Calculated properties

gas-phase formation of MoH(O)₂Br and GeH₃Br from MoO₂Br₂ and GeH₄ via ligand exchange; ωB97M-V//ωB97X-D3(BJ) (remark: not checked against measurements); activation enthalpy at 298 K (from separated reactants, singlet path) 119.2 kJ/mol
gas-phase oxidative addition Ir(EtCp)(CO) + CH3OH → IrH(CH3O)(EtCp)(CO); ωB97M-V//ωB97X-D3(BJ) (remark: this method missed its lab check on activation energies; strong spin-orbit coupling is left out); activation enthalpy at 298 K (from separated reactants, singlet path) -39.5 kJ/mol
reaction of MoCl₃F₃ with HCl to form MoCl₄F₂ and HF in the gas phase; ωB97M-V//ωB97X-D3(BJ) (remark: this method missed its lab check on activation energies); activation enthalpy at 298 K (from separated reactants, singlet path) 74.8 kJ/mol
reaction of SiCl(CH₃)₃ with HI to form SiClI(CH₃)₂ and CH₄ in the gas phase; ωB97M-V//ωB97X-D3(BJ) (remark: this method missed its lab check on activation energies); activation enthalpy at 298 K (from separated reactants, singlet path) 145.7 kJ/mol
the gas-phase protolysis SnCl3I + HI → SnCl2I2 + HCl; r2SCAN-D4//ωB97X-D3(BJ) (remark: the same calculation in ωB97M-V missed its lab check on activation energies); activation enthalpy at 298 K (from separated reactants, singlet path) 51.5 kJ/mol
the gas-phase ligand exchange SiH2F2 + SiH4 → SiH3F + SiH3F; CCSD(T)//ωB97X-D3(BJ) (remark: not checked against measurements); activation enthalpy at 298 K (from separated reactants, singlet path) 176.4 kJ/mol
reaction of Mo(NH₂)₂Cl₃ with NH₃ to form Mo(NH₂)₃Cl₂ and HCl in the gas phase; r2SCAN-D4//ωB97X-D3(BJ) (remark: the same calculation in ωB97M-V missed its lab check on activation energies; the saddle lies below the separated products); activation enthalpy at 298 K (from separated reactants, doublet path) -3.0 kJ/mol
AlF₃ + SiHCl → Al(SiHClF)F₂ (insertion, gas phase); PW6B95-D3(BJ)//ωB97X-D3(BJ) (remark: the same calculation in ωB97M-V missed its lab check on activation energies); activation enthalpy at 298 K (from separated reactants, singlet path) -79.1 kJ/mol
gas-phase oxidative addition of PH₃ to Rh(Me-amd)(CO)₂ to give RhH(Me-amd)(PH₂)(CO)₂, Me-amd: N,N'-dimethylacetamidinate; PW6B95-D3(BJ)//ωB97X-D3(BJ) (remark: the same calculation in ωB97M-V missed its lab check on activation energies); activation enthalpy at 298 K (from separated reactants, singlet path) 65.8 kJ/mol
gas-phase oxidative addition Rh(EtCp) + H2O → RhH(EtCp)(OH); r2SCAN-D4//ωB97X-D3(BJ) (remark: the same calculation in ωB97M-V missed its lab check on activation energies); activation enthalpy at 298 K (from separated reactants, singlet path) -18.7 kJ/mol
the gas-phase protolysis Ru(C2H5)Cp(CO)2 + CH3CH2OH → Ru(CH3CH2O)Cp(CO)2 + C2H6; ωB97M-V//ωB97X-D3(BJ) (remark: this method missed its lab check on activation energies); activation enthalpy at 298 K (from separated reactants, singlet path) 207.1 kJ/mol
the gas-phase ligand exchange Hf(N(CH3)2)3Cp + SiH2Cl2 → Hf(N(CH3)2)2CpCl + SiH2ClN(CH3)2; PW6B95-D3(BJ)//ωB97X-D3(BJ) (remark: not checked against measurements); activation enthalpy at 298 K (from separated reactants, singlet path) -15.9 kJ/mol
gas-phase protolysis Pt(CH3)2(cod) + CH3CH(CH3)OH → Pt(CH3CH(CH3)O)(CH3)(cod) + CH4, cod: 1,5-cyclooctadiene; PW6B95-D3(BJ)//ωB97X-D3(BJ) (remark: the same calculation in ωB97M-V missed its lab check on activation energies); activation enthalpy at 298 K (from separated reactants, singlet path) 120.8 kJ/mol
reaction of Ti(OH)₂Cl₂ with H₂O to form Ti(OH)₃Cl and HCl in the gas phase; r2SCAN-D4//ωB97X-D3(BJ) (remark: the same calculation in ωB97M-V missed its lab check on activation energies; the saddle lies below the separated products); activation enthalpy at 298 K (from separated reactants, singlet path) 12.5 kJ/mol
gas-phase abstraction Ru(cod)(CO)3 + O → Ru(cyclo[CH2CH2CHCHCH2CHCHCH])(CO)3 + OH, cod: 1,5-cyclooctadiene; r2SCAN-D4//ωB97X-D3(BJ) (remark: the same calculation in ωB97M-V missed its lab check on activation energies; the saddle lies below the separated products); activation enthalpy at 298 K (from separated reactants, triplet path) -133.1 kJ/mol
reaction of Sn(CH₃O)₃(CH₃) with CH₃OH to form Sn(CH₃O)₄ and CH₄ in the gas phase; PBE0-D3(BJ)//ωB97X-D3(BJ) (remark: the same calculation in ωB97M-V missed its lab check on activation energies); activation enthalpy at 298 K (from separated reactants, singlet path) 114.4 kJ/mol